When Ti6AlSiC4 [P-6m2] is calculated with DFT (PBEsol) (remark: doubtful: the average over energy may be far from the value at the Fermi level itself, and can even change the other way), the near-Fermi-level density of states (DOS, window half-width ≈ 0.4 eV) is 0.314 states/eV per atom.